{"compound": "(100)-oriented Ni2 Sn1 U2 surface", "space_group": "P4/mbm", "system": "6.7 Å film", "method": "LDA", "mean density of states in a window of roughly ±0.2 eV centred on E_F [states/eV per atom]": 2.231, "spin polarisation of the electronic states near the Fermi level [%]": 38.40, "maximum local spin moment [μ_B]": 1.001}
{"compound": "Au2 In1 Y1", "system": "thin (110)-oriented layer, about 7 Å thick", "method": "r2SCAN", "mean density of states in a window of roughly ±0.2 eV centred on E_F [states/eV per atom]": 0.459}
{"compound": "(11-20)-oriented Ga1 Ni1 Pt1 Sc1 surface", "space_group": "P-6m2", "system": "4.1 Å film", "method": "BEEF-vdW", "mean density of states in a window of roughly ±0.2 eV centred on E_F [states/eV per atom]": 0.627}
{"compound": "(110)-oriented Co3 Ga2 surface", "space_group": "P4/mmm", "system": "5.9 Å film", "method": "HSE03", "remark": "doubtful: the cells may be in different spin or electronic states, so their differences needn't come from the stated change", "mean density of states in a window of roughly ±0.2 eV centred on E_F [states/eV per atom]": 0.240, "spin polarisation of the electronic states near the Fermi level [%]": 7.89, "maximum local spin moment [μ_B]": 2.111}
{"compound": "(100)-oriented Ag1 Ge2 Hf1 surface", "space_group": "P4/nmm", "system": "5.8 Å film", "method": "TASK", "mean density of states in a window of roughly ±0.2 eV centred on E_F [states/eV per atom]": 0.526}
{"compound": "Nb3W", "space_group": "R-3m", "system": "(0001) surface, 3.7 Å film", "method": "r2SCAN", "mean density of states in a window of roughly ±0.2 eV centred on E_F [states/eV per atom]": 1.009}
{"compound": "(100)-oriented Cu2 Zn3 surface", "space_group": "Fdd2", "system": "6.5 Å film", "method": "HSE06", "remark": "doubtful: the cells may differ in a second way, such as a distortion that only some of them made, so their differences needn't come from the stated change", "mean density of states in a window of roughly ±0.2 eV centred on E_F [states/eV per atom]": 0.296}
{"compound": "(110)-oriented Al7 Ti3 surface", "space_group": "C2/m", "system": "15.0 Å film", "method": "SCAN+rVV10", "mean density of states in a window of roughly ±0.2 eV centred on E_F [states/eV per atom]": 0.460}